DFT results

PBEsol on r2SCAN+rVV10 geometries gives a β-Ga2O3(100) slab in vacuum (6 cation layers, bulk space group C2/m) (2×1 periodicity, unpassivated, Al substituted for Ga at 1 per 35 Å² cell in cation layer 2 from the surface, orientation indexed to a = 12.2 Å, b = 3.0 Å, c = 5.8 Å) (remark: not checked against measurements) a solution energy (taking up corundum and giving off β-Ga2O3) of 0.179 eV per Al and a change on doping in the vacuum-level step (face near the dopants minus far face) of 0.00 eV.
r2SCAN on r2SCAN+rVV10 geometries gives an unsupported 6-cation-layer (111) slab cleaved from ferroelectric o-ZrO2 (Pca21) (polar axis c, with 1 × (OH⁻ added on the positive face and H⁺ added on the negative face), doped with 1 Al for Zr and 1 interstitial H per 46 Å² cell, dopants in the middle layers) (remark: not checked against measurements) a solution energy (taking up corundum and H2O and giving off monoclinic ZrO2) of 0.970 eV per Al.
r2SCAN+rVV10 predicts that an unsupported 6-cation-layer (111) slab cleaved from ferroelectric o-HfO2 (Pca21) (bulk polarization along c, 1×2 supercell (90 Å²) containing 2 Al in place of Hf in the central layers and 1 O vacancy, with 2 OH⁻ bound to the positive termination and as many H⁺ to the negative) (remark: not checked against measurements) has a solution energy (taking up corundum and giving off monoclinic HfO2) of 1.699 eV per Al.